Simulation summary

According to r2SCAN+rVV10, the (0001) face of Mo8BS16Cl3 (space group R32, No. 155) has a surface energy of 0.12 J/m2.
At the r2SCAN meta-GGA level, ScZrN2 (space group I41/amd) shows a volume of 11.7 Å³/atom.
According to r2SCAN meta-GGA, Y5Ga2Pb13 (space group Pm) has a net moment of 0.00 μB/atom.
According to r2SCAN meta-GGA, PaCoGe (space group F-43m) (temperature: 300) has a lattice thermal conductivity along c at 300 K by the Boltzmann equation in r2SCAN of 2.07 W/(m K).
According to r2SCAN+rVV10, the lanthanum aluminum oxide La3Al2O7 (space group I4/mmm, No. 139) has a volume of 11.9 Å³/atom.
According to r2SCAN meta-GGA, the (311) face of yttrium aluminum nitride Y6Al2N (space group Fm-3m, No. 225) has a work function of 3.12 eV.
According to Eliashberg theory (on r2SCAN's linear response, with PBEsol's spin-orbit correction), intermetallic Mg4Pt7Ga6 (space group Im-3m, No. 229) has a Sommerfeld coefficient γ in r2SCAN, with any correction for spin-orbit coupling of 18.82 mJ/(mol K²), a superconducting temperature by anisotropic Eliashberg theory in r2SCAN, with any correction for spin-orbit coupling of 0.2 K, an electron-phonon coupling λ of 0.39, a superconducting temperature by isotropic Eliashberg theory in r2SCAN, with any correction for spin-orbit coupling of 0.2 K, a London penetration depth without defects in r2SCAN, with any correction for spin-orbit coupling of 52 nm and a coherence length without defects in r2SCAN, with any correction for spin-orbit coupling of 3410 nm.
At the r2SCAN with the gap of HSE06, with independent particles level, Li14Mg4Cd2ZnSi7Te28 (space group I-4, No. 82) (gap: HSE06, wavelength: 248, period: 100, width: 30, height: 180) shows a film's refractive index n at 248 nm of 2.78 and a film's extinction coefficient k at 248 nm of 1.60.
According to the Boltzmann equation for a metal (r2SCAN, scaled by Ziman's formula, with PBEsol's spin-orbit correction), BiIn3Te4 (space group I4/mmm) has a phonon-limited resistivity at 77 K by Ziman's formula of 17.02 μΩ cm.
At the r2SCAN meta-GGA level, the magnesium sulfide MgS2 (space group Pnnm, No. 58) shows a volume of 19.4 Å³/atom.
According to r2SCAN meta-GGA, Zn3AlSbTe3 (space group Pmn21) has a density of 5.25 g/cm³, an energy above competing phases of 5 meV/atom and a cohesive energy of 2.66 eV/atom.
At the a learned potential, harmonic, on a structure that the potential relaxed and DFT didn't level, NaAuGe2Cl6 (space group Pa-3, No. 205) shows a lowest optical phonon at Γ (negative if imaginary) by a learned potential of 15 cm⁻¹, a highest phonon at Γ without the LO shift by a learned potential of 406 cm⁻¹, a lowest phonon among the waves that double the cell (negative if imaginary) by a learned potential of 19 cm⁻¹, a most imaginary phonon (negative, or 0 if there is none) by a learned potential of 0 cm⁻¹, a top of the phonon spectrum by a learned potential of 407 cm⁻¹ and a mean phonon frequency by a learned potential of 165 cm⁻¹.